{"compound": "YNbO4", "space_group": "P2/c", "method": "r²SCAN shifted to the HSE06 gap", "n(589 nm) at 11° from c": 2.09, "refractive index at 589 nm for light polarized along b": 2.12, "real part of the refractive index at 589 nm with the electric field 17° off the a axis": 2.23}
{"compound": "Ca₂YNbO₆", "space_group": "Pc", "method": "r²SCAN shifted to the HSE06 gap", "n(589 nm) at 12° from c": 2.01, "refractive index at 589 nm for light polarized along b": 2.05, "real part of the refractive index at 589 nm with the electric field 22° off the a axis": 2.06}
{"compound": "CrTiSbO₆", "space_group": "P4₂nm", "method": "r²SCAN+U shifted to the HSE06 gap", "index of refraction at 589 nm for light polarized perpendicular to the c-axis": 2.19, "c-axis refractive index at 589 nm": 2.34}
{"compound": "Cr₂Ti₃Nb(PO₄)₆", "space_group": "P1", "method": "r²SCAN+U shifted to the HSE06 gap", "real part of the refractive index at 589 nm with the electric field 33° off the a axis": 1.67, "real part of the refractive index at 589 nm with the electric field 57° off the a axis": 1.72, "n(589 nm) at 6° from c": 1.81}
{"compound": "C₆H₈GdNO₉S", "space_group": "P1̄", "method": "r²SCAN+rVV10 shifted to the HSE06 gap", "589 nm refractive index along an indicatrix axis inclined at 21° to b": 1.54, "RI at 589 nm (almost normal to the bc plane)": 1.79, "n(589 nm) at 24° from c": 1.83}
{"compound": "SmTbN₂", "space_group": "R3̄m", "method": "r²SCAN shifted to the HSE06 gap", "index of refraction at 589 nm for light polarized perpendicular to the c-axis": 2.81, "c-axis refractive index at 589 nm": 2.80}
{"compound": "K₂CdZrSe₄", "space_group": "P2/m", "method": "r²SCAN+rVV10 shifted to the HSE06 gap", "refractive index at 589 nm nearly normal to the ab plane": 2.65, "refractive index at 589 nm for light polarized along b": 3.22, "real part of the refractive index at 589 nm with the electric field 3° off the a axis": 3.41}
{"compound": "C₁₆H₁₀CdN₆S₂", "space_group": "P1̄", "method": "r²SCAN+rVV10 shifted to the HSE06 gap", "589 nm refractive index along an indicatrix axis inclined at 29° to b": 1.66, "n(589 nm) at 27° from c": 1.93, "real part of the refractive index at 589 nm with the electric field 32° off the a axis": 2.47}
{"compound": "InGaTe₃", "space_group": "P2₁/c", "method": "r²SCAN+rVV10 shifted to the HSE06 gap", "real part of the refractive index at 589 nm with the electric field 13° off the a axis": 3.70, "refractive index at 589 nm for light polarized along b": 3.65, "n(589 nm) at 20° from c": 3.95}
{"compound": "PtTe₂S₆", "space_group": "C2/m", "method": "r²SCAN+rVV10 shifted to the HSE06 gap", "real part of the refractive index at 589 nm with the electric field 20° off the a axis": 3.38, "n(589 nm) at 42° from c": 4.17, "refractive index at 589 nm for light polarized along b": 4.46}
{"compound": "Ag2MgSnTe4", "space_group": "I-4", "method": "r²SCAN+rVV10 shifted to the HSE06 gap", "index of refraction at 589 nm for light polarized perpendicular to the c-axis": 2.97, "c-axis refractive index at 589 nm": 2.85}
{"compound": "Cu2CdB2O6", "space_group": "P21/c", "method": "r²SCAN shifted to the HSE06 gap", "real part of the refractive index at 589 nm with the electric field 30° off the a axis": 1.72, "n(589 nm) at 34° from c": 1.94, "refractive index at 589 nm for light polarized along b": 1.98}
{"compound": "K₃NdAc₂Se₆", "space_group": "C2/m", "method": "r²SCAN+rVV10 shifted to the HSE06 gap", "n(589 nm) at 34° from c": 2.24, "refractive index at 589 nm for light polarized along b": 2.39, "real part of the refractive index at 589 nm with the electric field 49° off the a axis": 2.39}
{"compound": "Cs₂NaCoO₄", "space_group": "P2₁/m", "method": "r²SCAN+U shifted to the HSE06 gap", "refractive index at 589 nm for light polarized along b": 1.98, "real part of the refractive index at 589 nm with the electric field 24° off the a axis": 2.00, "n(589 nm) at 27° from c": 2.06}
{"compound": "LiSnSbCl₆", "space_group": "P312", "method": "r²SCAN+rVV10 shifted to the HSE06 gap", "index of refraction at 589 nm for light polarized perpendicular to the c-axis": 2.31, "c-axis refractive index at 589 nm": 2.33}
{"compound": "Rb2NaLiS2", "space_group": "Ibam", "method": "r²SCAN+rVV10 shifted to the HSE06 gap", "RI at 589 nm (along a)": 1.94, "refractive index at 589 nm for light polarized along b": 1.96, "c-axis refractive index at 589 nm": 1.94}